First-principles data

With r2SCAN, we obtain for an unsupported nanowire of diameter 0.79 nm with its axis along [110], made of Mo [Im-3m, cubic] (14 atoms/cell) (remark: this method missed its lab check on elements' work functions; magnetic here, unlike the bulk, perhaps spuriously) a work function Φ of 3.70 eV.
Calculations on an adlayer of iPr-amd on Si-terminated CoSi2(111) (1.49 nm² cell, iPr-amd: N,N'-diisopropylacetamidinate) with rev-vdW-DF2 yield a work function at an adsorbate density of 0.7 nm⁻² of 3.86 eV, an average Bader charge per adsorbate at a coverage of 0.7 nm⁻² of -0.81 e, a work function at an adsorbate density of 1.3 nm⁻² of 3.42 eV, an average Bader charge per adsorbate at a coverage of 1.3 nm⁻² of -0.71 e, a work function at an adsorbate density of 2.0 nm⁻² of 3.42 eV and an average Bader charge per adsorbate at a coverage of 2.0 nm⁻² of -0.85 e.
Calculations on an adlayer of RuCp on Ru(10-15) (slab cell with a surface area of 1.69 nm²) with rev-vdW-DF2 yield a work function at an adsorbate density of 0.6 nm⁻² of 4.44 eV, an average Bader charge per adsorbate at a coverage of 0.6 nm⁻² of 0.10 e, a work function at an adsorbate density of 1.2 nm⁻² of 4.17 eV, an average Bader charge per adsorbate at a coverage of 1.2 nm⁻² of 0.04 e, a work function at an adsorbate density of 1.8 nm⁻² of 3.97 eV and an average Bader charge per adsorbate at a coverage of 1.8 nm⁻² of 0.02 e.
With rev-vdW-DF2, we obtain for an adlayer of CH3 on Cu(111) (0.9 nm² cell) a work function at an adsorbate density of 1.1 nm⁻² of 4.67 eV, an average Bader charge per adsorbate at a coverage of 1.1 nm⁻² of -0.30 e, a work function at an adsorbate density of 3.3 nm⁻² of 4.18 eV, an average Bader charge per adsorbate at a coverage of 3.3 nm⁻² of -0.32 e, a work function at an adsorbate density of 4.4 nm⁻² of 4.01 eV and an average Bader charge per adsorbate at a coverage of 4.4 nm⁻² of -0.33 e.
Calculations on a full inhibitor layer of (dimethylamino)trimethylsilane (bound by SiMe3(NMe2) → SiC3H9* + C2H6N*) on clean (001) surface of C54-TiSi2 (lateral cell area 1.57 nm², 1.3 molecules per square nanometre) with r2SCAN+rVV10 (remark: the slab has a lower form) yield an electron work function of 2.90 eV.